formula	space group	theory	atomic volume [Å³ per atom]
orthorhombic RhAgCuIn	Pmmm	SevenNet-0 (machine-learned potential)	16.2